First-principles data

cubic TiW(100) [bcc (100)] on a tetragonal NiSi3P4(100) substrate by r2SCAN+rVV10 with HSE06 band edges (remark: this method failed a lab check: a barrier's change between two metals on one substrate) => Schottky barrier height for electrons 0.485 eV, Schottky barrier height for holes 0.428 eV
Cmcm NiB(110) on I41/a BaWO4(001) by r2SCAN+rVV10 (remark: this method failed a lab check: work of separation) => work of separation 0.776 J m-2
hexagonal Ru(10-10)/tetragonal ZnCN2(100) by r2SCAN+rVV10 => minimum distance across the interface d_min 1.97 Å, interfacial dipole energy 0.451 eV
copper germanium telluride [Imm2, #44] by r2SCAN+rVV10 => compression modulus 59 GPa
EuOsSi2 [P2_1/m, #11] by DFT-r2SCAN => atomic volume 18.6 A^3/atom
Fm-3m ZrN(100) on P41212 TeO2(101) by r2SCAN+rVV10 => minimum distance across the interface d_min 1.99 Å, interfacial dipole energy -2.37 eV
orthorhombic Mg2SiO4(101)/cubic BaSnO3(100) by r2SCAN+rVV10 => work of separation 2.26 J m-2, minimum distance across the interface d_min 1.98 Å, interfacial dipole energy -0.972 eV
trigonal NiTe2(0001) on a monoclinic BiS2(10-1) substrate by r2SCAN+rVV10 with HSE06 band edges (remark: this method failed a lab check: a barrier's change between two metals on one substrate) => Schottky barrier height for holes 0.923 eV
ditantalum silicide [I4/mcm, #140] by DFT-r2SCAN => exothermicity of the reaction with Mg(s) 0.00 eV per Mg atom, relative mass increase Δm/m0 for the first Mg uptake step 0.0 %
tetragonal ZnIn2Se4(100)/orthorhombic CaZrO3(010) by r2SCAN+rVV10 => work of separation 0.343 J m-2, minimum distance across the interface d_min 2.75 Å, interfacial dipole energy 0.675 eV
GaN/amorphous Al0.7Sn0.3ON0.43 interface by dielectric-dependent PBE0 (remark: a learned potential made the glass) => calculated insulator band gap 3.67 eV
GaAs/InxAl1−xP (x = 0.875) grown on GaAs(110) by HSE06 + SOC => ΔEc (In0.875Al0.125P relative to GaAs) 0.0643 eV, ΔEv (GaAs relative to In0.875Al0.125P) 0.322 eV, calculated energy gap of GaAs 1.30 eV, calculated energy gap of In0.875Al0.125P 1.69 eV